| Formula | Symmetry | System | Theory | Result |
|---|---|---|---|---|
| CuHg2InSe4 | Cm | - | r²SCAN+rVV10 | bulk modulus 54 GPa |
| AlW | Fd3̄m | (110) facet | r2SCAN | electron work function 4.73 eV |
| NbS₆Ta₂ | C2/m | - | r2SCAN | mean atomic volume 21.0 A^3/atom |
| Rh2AlGe2 | P-3m1 | (0001) surface | the study of adsorption in HSE06+D4 (starting from r²SCAN's structures) | energy of adsorption of hydrogen from D4-corrected HSE06 0.07 eV; adsorption energy E_ads of CO calculated using HSE06 with the D4 dispersion correction -1.09 eV; difference in adsorption energies (H minus CO) at the HSE06-D4 level 1.16 eV |
| Ca₃Ga₂O₁₂Si₃ garnet | - | - | HSE06 | calculated Eg^dir 6.42 eV; crystallographic density Dx 4.13 g/cc; decomposition energy (negative if stable) 3 meV atom⁻¹ |
| RuSi₂ | Cmce | - | r²SCAN+rVV10 | net magnetization 0.00 μB/atom |
| Ca2SnGeSi2O10 | P-1 | - | r2SCAN | heat of formation -2.75 eV/atom |
| CaAl12 | I4/mmm | (210) surface | r2SCAN | surface formation energy 0.94 J m-2 |